Computed values

We ran DFT-HSE06 on the calcium–hafnium complex (Ca_Ga–Hf_Ga) in β-Ga2O3 (charge +1, spin 1/2, on the Ga site with 6 O at a mean 2.00 Å and the Ga site with 6 O at a mean 2.00 Å, about C1 symmetry, nucleus: Ga with 6 O at 1.94 to 2.08 Å, 4.35 Å from the atom with the most spin) and found that its ⁶⁹Ga quadrupole coupling constant is 12.0 MHz, its EFG asymmetry parameter η is 0.27, its ∫(ρ↑ − ρ↓) dV over the atom's Voronoi cell is 0.000 electrons and its d-projected spin magnetization within the atom's PAW sphere is 0.001 electrons.
We ran PBEsol on HSE06 geometries on the iron–phosphorus complex (Fe_Ga–P_N) in GaN (charge -1, spin 2, about Cs symmetry, nucleus: Ga with 4 N at 1.90 to 1.96 Å, 3.22 Å from the atom with the most spin, mean of 2 alike) and found that its ⁶⁹Ga quadrupole coupling constant is -11.7 MHz and its ∫(ρ↑ − ρ↓) dV over the atom's Voronoi cell is 0.011 electrons.
We ran r2SCAN on HSE06 geometries on Li on Zn's site next to Li on Zn's site in InGaZnO4 in P2/m (Ga and Zn ordered in rows, charge -1, spin 1/2, about Cs symmetry, nucleus: Ga with 4 O at 1.84 to 1.86 Å, 2.64 Å from the atom with the most spin) and found that its ⁶⁹Ga quadrupole coupling constant is -11.4 MHz and its ∫(ρ↑ − ρ↓) dV over the atom's Voronoi cell is -0.004 electrons.
When Ga on In's site next to Mg on In's site in bixbyite In2O3 in Ia-3 (charge 0, spin 1/2, on the In site with 6 O at a mean 2.18 Å and the In site with 6 O at a mean 2.19 Å, about C1 symmetry, nucleus: Ga with 6 O at 2.00 to 2.15 Å, part of the defect, 2.15 Å from the atom with the most spin) is calculated with DD-PBE0 on HSE06 geometries (remark: a lower, rearranged state exists), the ⁶⁹Ga quadrupole coupling constant is 14.2 MHz and the ∫(ρ↑ − ρ↓) dV over the atom's Voronoi cell is -0.007 electrons.
When Ga on Al's site next to a vacancy of Al in wurtzite AlN in P63mc (charge -1, spin 1, about C1 symmetry, nucleus: Ga with 4 N at 1.91 to 1.95 Å, part of the defect, 3.78 Å from the atom with the most spin) is calculated with DD-PBE0 on HSE06 geometries, the ⁶⁹Ga quadrupole coupling constant is -11.0 MHz and the ∫(ρ↑ − ρ↓) dV over the atom's Voronoi cell is -0.002 electrons.